First-principles data

Sn2GeSi (space group R3m, no. 160), Sb_{Sn} center (next to 1 Ge and 3 Si), 25% Sb
functional: vdW-DF2
density of states within about 0.4 eV of the Fermi level: 0.245 states/eV per atom

Sn3Ge5 (space group Pm, no. 6)
functional: r²SCAN
density of states within about 0.4 eV of the Fermi level: 0.054 states/eV per atom

CuAg3 (space group Pm-3m, no. 221)
functional: DFT-LDA
density of states within about 0.4 eV of the Fermi level: 0.283 states/eV per atom
energy of mixing from Ag and Cu in the Fm-3m structure: 73.10 meV/atom

Hf6NiSb2 (space group P-62m, no. 189)
functional: GGA-PBE
density of states within about 0.4 eV of the Fermi level: 0.609 states/eV per atom

TiSi2TaC4 (space group P3m1, no. 156), Ti-site vanadium, 1 in 4
functional: r²SCAN
remark: doubtful: the average over energy may be far from the value at the Fermi level itself, and can even change the other way
density of states within about 0.4 eV of the Fermi level: 0.234 states/eV per atom

Ru2CoAl3 (space group Cmmm, no. 65), V_{Ru}[0] center, 24-atom cell
functional: GGA-PBE
remark: doubtful
density of states within about 0.4 eV of the Fermi level: 0.602 states/eV per atom

Hf3Ta3BC5 (space group P1, no. 1)
functional: r²SCAN
density of states within about 0.4 eV of the Fermi level: 0.244 states/eV per atom

Hf3ZrTi2N6 (space group Pm)
functional: GGA-PBEsol
density of states within about 0.4 eV of the Fermi level: 0.349 states/eV per atom
energy of mixing from HfTiN2 and HfZrN2 in the P2/m structure: 10.79 meV/atom

NbNiAl2 (space group I-4m2, no. 119), Ga_{Al} center (site 2 of 2), 1 in 18
functional: GGA-PBE
density of states within about 0.4 eV of the Fermi level: 0.797 states/eV per atom

Nb2S2SeTe (space group P3m1, no. 156)
functional: GGA-PBE
remark: doubtful
density of states within about 0.4 eV of the Fermi level: 0.785 states/eV per atom

FeB-type TiSi (space group Pnma), Ta substituting for Ti, 25% Ta
functional: GGA-PBE
density of states within about 0.4 eV of the Fermi level: 0.454 states/eV per atom

WC-type niobium nitride, V_{Nb}[0] center, 36-atom cell
functional: GGA-PBEsol
density of states within about 0.4 eV of the Fermi level: 0.231 states/eV per atom

TaTi3Si4 (space group Pmmm, no. 47), Ge_{Si} center (site 2 of 2), 1 in 16
functional: GGA-PBE
density of states within about 0.4 eV of the Fermi level: 0.583 states/eV per atom

SnGe2 (space group P3m1, no. 156), V_{Sn}[0] center (site 2 of 2), 24-atom cell
functional: DFT-LDA
density of states within about 0.4 eV of the Fermi level: 0.303 states/eV per atom

Pb2PF (space group R-3m, no. 166), S_{P} center, 12.5% S
functional: rSCAN
remark: doubtful
density of states within about 0.4 eV of the Fermi level: 0.140 states/eV per atom

WSnSe4 (space group Imma)
functional: GGA-PBEsol
density of states within about 0.4 eV of the Fermi level: 0.433 states/eV per atom

CdB4Sn (space group Pmmm, no. 47)
functional: GGA-PBEsol
density of states within about 0.4 eV of the Fermi level: 0.258 states/eV per atom

GaAlNP (space group Pmm2, no. 25)
functional: GGA-PBEsol
remark: doubtful
density of states within about 0.4 eV of the Fermi level: 0.058 states/eV per atom

TaNb (space group P4/nmm, no. 129), Hf_{Ta} center (next to 4 Nb and 4 Ta), 25% Hf
functional: GGA-PBE
density of states within about 0.4 eV of the Fermi level: 1.433 states/eV per atom

Si3GeCSn (space group Cm, no. 8)
functional: RPBE
remark: doubtful
density of states within about 0.4 eV of the Fermi level: 0.152 states/eV per atom

Zr3Ta2C5 (space group C2/m), Na substituting for Zr (site 2 of 2), 1 in 9
functional: GGA-PBE
density of states within about 0.4 eV of the Fermi level: 0.212 states/eV per atom

Pd4SiGe3 (space group Pm, no. 6)
functional: GGA-PBEsol
density of states within about 0.4 eV of the Fermi level: 0.276 states/eV per atom
energy of mixing from PdSi and PdGe in the Pnma structure: 3.920 meV/atom

Y2Hf2Zr3Ti (space group Fmm2, no. 42)
functional: AM05
density of states within about 0.4 eV of the Fermi level: 1.113 states/eV per atom
energy of mixing from YHfZr2 and YHfTi2 in the Pmm2 structure: 8.628 meV/atom

As4SeS (space group P3m1), Br substituting for Se (site 2 of 2), 1 in 6
functional: rev-vdW-DF2
remark: doubtful
density of states within about 0.4 eV of the Fermi level: 0.340 states/eV per atom

NbSi2 (space group P3112), Ni substituting for Si, 1 in 18
functional: GGA-PBEsol
remark: doubtful: the average over energy may be far from the value at the Fermi level itself, and can even change the other way
density of states within about 0.4 eV of the Fermi level: 0.373 states/eV per atom

Si2GeC (space group P-4m2)
functional: GGA-PBEsol
density of states within about 0.4 eV of the Fermi level: 0.202 states/eV per atom

Hf2CO (space group R-3m, no. 166), Ti_{Hf} center, 1 in 14
functional: GGA-PBEsol
density of states within about 0.4 eV of the Fermi level: 0.286 states/eV per atom

CaSiGe (space group R3m, no. 160)
functional: AM05
density of states within about 0.4 eV of the Fermi level: 0.263 states/eV per atom

A15 V3Ir (space group Pm-3n), neutral V vacancy, 32-atom cell
functional: GGA-PBEsol
density of states within about 0.4 eV of the Fermi level: 0.861 states/eV per atom

W2SnMoS6Se2, nanosheet
functional: WC
density of states within about 0.4 eV of the Fermi level: 0.383 states/eV per atom

Ag4In7Bi (space group Amm2, no. 38)
functional: optB88-vdW
remark: doubtful
density of states within about 0.4 eV of the Fermi level: 0.375 states/eV per atom

Li5Sn2 (space group R-3m, no. 166), V_{Sn}[0] center, 28-atom cell
functional: RPBE
density of states within about 0.4 eV of the Fermi level: 0.235 states/eV per atom